crystal & space group & method & remark & volume [Å³/atom] \\
\hline
Cu$_2$InAlS$_3$Te & P1, No. 1 & PET-OMat-S (machine-learned potential) & - & 22.2 \\
TlMnSbI$_6$ & P312, No. 149 & r²SCAN & - & 42.8 \\
ZnSn$_3$Te$_4$ & P4/mmm, No. 123 & PET-MAD-S 1.6 (machine-learned potential) & - & 30.3 \\
RhCo$_3$Ni$_2$ & Pm, No. 6 & r²SCAN & - & 11.3 \\
In$_2$Al$_2$GaP$_4$As & Imm2, No. 44 & HSE06 & - & 22.8 \\
FeCuSb2Te2 & Pmc21 & PBEsol & not the ground state & 27.6 \\
SrPbSTe & R3m, No. 160 & MACE-MPA-0 (machine-learned potential) & - & 32.1 \\
Ga2SeSTe & Cc & HSE06 & - & 27.8 \\